Calculated properties

Within ωB97X-D3(BJ), gaseous In(dmp) (name: (3-dimethylaminopropyl)indium) is found to have a net atomic charge of indium in the Hirshfeld scheme of 0.11 e and a Hirshfeld charge on the 3-dimethylaminopropyl ligand of -0.11 e.
gaseous InMePh (name: methyl(phenyl)indium) was studied in ωB97X-D3(BJ), where its net atomic charge of indium in the Hirshfeld scheme equals 0.37 e, its Hirshfeld charge on the CH₃ ligand equals -0.18 e, its Hirshfeld charge on the phenyl ligand equals -0.20 e, its Hirshfeld atomic spin population of indium equals 0.71, its Hirshfeld spin population on the methyl ligand equals 0.15 and its Hirshfeld spin population on the phenyl ligand equals 0.14.
Within ωB97X-D3(BJ), gaseous InMe(NMe2)⁻ (singlet, anion of: (dimethylamido)(methyl)indium) is found to have a net atomic charge of indium in the Hirshfeld scheme of -0.09 e, a Hirshfeld charge on the CH₃ ligand of -0.41 e and a dimethylamido ligand charge (Hirshfeld) of -0.51 e.
gaseous InH3(SMe2)⁺ (doublet, in loosely held pieces, cation of: (dimethyl sulfide)trihydridoindium) was studied in ωB97X-D3(BJ) (remark: DFT may falsely share the charge between the ion's pieces), where its net atomic charge of indium in the Hirshfeld scheme equals 0.56 e and its Hirshfeld atomic spin population of indium equals 0.36.